First-principles data

freestanding (111)-oriented HfO2 thin film 5 cation layers thick, cut from the ferroelectric orthorhombic Pca2_1 phase, polar axis: c, substitution: 3 O → 2 N, substitutions per face per cell: 1, cell area: 45 Å² / r2SCAN+rVV10 (remark: not checked against measurements) / change from the bulk in the spacing between cation layers 1 and 2 (counted from the polarization's positive face): -3.4 % / change from the bulk in the spacing between cation layers 2 and 3 (counted from the polarization's positive face): 1.9 % / change from the bulk in the spacing between cation layers 4 and 5 (counted from the polarization's positive face): -2.9 %